BiScSeTe2 in R-3m, No. 166; r²SCAN; computed Eg 1.0 eV